DFT results

the aqueous reaction H3PO4 + Sc(OH)2(OScF(OH)(H2O))(H2O) → ScF(OH)(OP(O)(OH)2)(H2O) + Sc(OH)3(H2O) (1 M undissociated species in pure water, implicit solvent only) was studied in ωB97M-V/SMD//B3LYP-D4 (remark: checked against only a few measurements), where its ΔG of reaction (25 °C) equals -14.3 kJ/mol and its change in electronic energy on reaction equals -12.0 kJ/mol.
the reaction HF + Si(OH)3(OB(OH)2) → BF(OH)2 + Si(OH)4 in aqueous solution (1 M undissociated species in pure water, implicit solvent only) was studied in PBE0-D3(BJ)/SMD//B3LYP-D4 (remark: ωB97M-V favors borates' fluorination far too much, to judge by measurements; the continuum hydrates HF too weakly), where its ΔG of reaction (25 °C) equals -24.6 kJ/mol.
Within LC-ωPBE-D3(BJ)/SMD//B3LYP-D4, the conversion of Si(OH)2(OSiH3)(CH2CH3) and HF to SiF(OH)2(CH2CH3) and SiH3(OH) in an aqueous medium (1 M undissociated species in pure water, implicit solvent only) (remark: checked against only a few measurements; the continuum hydrates HF too weakly) is found to have a ΔG of reaction (25 °C) of -28.8 kJ/mol.
the conversion of SiF(OH)2(CH3) and HF to CH4 and SiF2(OH)2 in an aqueous medium (1 M undissociated species in pure water, implicit solvent only) was studied in r²SCAN-D4/SMD//B3LYP-D4 (remark: checked against only a few measurements; the continuum hydrates HF too weakly), where its ΔG of reaction (25 °C) equals -130.4 kJ/mol.
the reaction H2O + Hf(OH)3(OHfF(OH)2) → HfF(OH)3 + Hf(OH)4 in aqueous solution (1 M undissociated species in pure water, implicit solvent only) was studied in ωB97M-V/SMD//B3LYP-D4 (remark: checked against only a few measurements), where its ΔG of reaction (25 °C) equals 3.7 kJ/mol and its change in electronic energy on reaction equals 38.4 kJ/mol.
Within ωB97M-V/C-PCM//B3LYP-D4, the aqueous reaction HF + Ge(SiH3)4 → GeF(SiH3)3 + SiH4 (undissociated molecules at 1 mol/L in pure water, no explicit solvent) (remark: checked against only a few measurements) is found to have a ΔG of reaction (25 °C) of -15.0 kJ/mol.
Within DLPNO-CCSD(T)/CBS//B3LYP-D4 plus ωB97M-V/SMD solvation, the aqueous reaction Si(CH3)2(OSiH3)2 + H3PO4 → Si(CH3)2(OSiH3)(OP(O)(OH)2) + SiH3(OH) (undissociated molecules at 1 mol/L in pure water, no explicit solvent) (remark: checked against only a few measurements) is found to have a ΔG of reaction (25 °C) of 6.4 kJ/mol.
the aqueous reaction between SiF3(Si(SiH3)3) and H2O yielding SiF3(OH) plus SiH(SiH3)3 (1 M undissociated species in pure water, implicit solvent only) was studied in ωB97M-V/SMD//B3LYP-D4 (remark: checked against only a few measurements), where its ΔG of reaction (25 °C) equals -106.1 kJ/mol and its change in electronic energy on reaction equals -83.7 kJ/mol.